DFT results

Formula, Space group, System, Method, Result
ordered Ge0.75Si0.25O2, "R-3, rhombohedral", same cell size and shape as Sn3SiO8, r²SCAN, mean distance to the nearest neighbour 1.946 Å; mean distance from the Ge site to its 6 nearest neighbours 2.053 Å
intermetallic ZrPtAg, "I4mm, tetragonal", same cell size and shape as TiPtAg, GGA-PBEsol, mean distance to the nearest neighbour 2.719 Å; mean distance from the Zr site to its 14 nearest neighbours 2.929 Å
intermetallic Ti5Ga, "Cmmm, orthorhombic", "uniaxial strain ∥ [001]: +3%, transverse dimensions constant", r²SCAN, mean distance to the nearest neighbour 2.865 Å; shortest distance from Ti to its first shell of neighbours 2.856 Å; longest distance from Ti to its first shell of neighbours 2.929 Å
HfSn2GeO8, "C2/m, monoclinic", same cell size and shape as HfTi2GeO8, r²SCAN, mean distance to the nearest neighbour 1.918 Å; mean distance from the Sn site to its 6 nearest neighbours 2.012 Å
scandium aluminum nitride Sc2AlN3, "P-3m1, trigonal", "-1.5% biaxial strain in (0001), no Poisson relaxation", r²SCAN, mean distance to the nearest neighbour 2.142 Å; shortest distance from N to its first shell of neighbours 2.084 Å; longest distance from N to its first shell of neighbours 2.200 Å
h-boron nitride, -, applied [11-20]–[0001] shear of +1.2%, r2SCAN+rVV10, mean distance to the nearest neighbour 1.444 Å; shortest distance from B to its first shell of neighbours 1.444 Å; longest distance from B to its first shell of neighbours 1.444 Å
3R-niobium diselenide, "R3m, rhombohedral", "+1% biaxial strain in (0001), no Poisson relaxation", r2SCAN+D3(BJ), mean distance to the nearest neighbour 2.606 Å; shortest distance from Nb to its first shell of neighbours 2.604 Å; longest distance from Nb to its first shell of neighbours 2.609 Å
Sn3GeSi, R3m, +5.4% shear strain between [1-100] and [0001], r²SCAN, mean distance to the nearest neighbour 2.601 Å; shortest distance from Si to its first shell of neighbours 2.405 Å; longest distance from Si to its first shell of neighbours 2.670 Å
CuPO2, I-42d, on the lattice of CuBO2, r²SCAN, mean distance to the nearest neighbour 1.727 Å; mean distance from the P site to its 4 nearest neighbours 1.699 Å
iron scandium fluoride FeScF6, "R-3, rhombohedral", same cell size and shape as FeAuF6, r²SCAN, mean distance to the nearest neighbour 1.946 Å; mean distance from the Sc site to its 6 nearest neighbours 2.021 Å
lead tin arsenide PbSnAs2, "I-42d, tetragonal", same cell size and shape as CdSnAs2, GGA-PBEsol, mean distance to the nearest neighbour 2.578 Å; mean distance from the Pb site to its 4 nearest neighbours 2.743 Å
scandium titanium indium oxide Sc2TiInO, "P4/mmm, tetragonal", same cell size and shape as Sc2TiAlO, r²SCAN, mean distance to the nearest neighbour 2.292 Å; mean distance from the In site to its 12 nearest neighbours 3.033 Å